In4AlGaAs4Sb2 (P3m1, no. 156), SL with (m, n) = (1, 1) by DFT (PBE) (remark: doubtful: it includes the strain energy of another functional's geometry) -> formation energy -0.21 eV per atom
SrNaIn2 (Fm-3m) by DFT (PBE) -> formation energy -0.25 eV per atom